[DFT-r2SCAN] Si(100)-(2×1), with one H on each dimer atom, then modified (added HF: 3.4 per nm²), recoil ejection of F from the surface, kick along the outward normal to the F atom, which has 1 F-Si bond to the surface and is outermost, 1.18 nm² cell at 0 K: length of the F-Si bond anchoring it to the surface prior to recoil = 1.59 angstrom, Bader charge on the kicked F atom before the kick = -0.83 e